Simulation summary

crystal, space group, theory, static relative permittivity
Y2CBr2, #166, r2SCAN and r2SCAN+rVV10, 24.6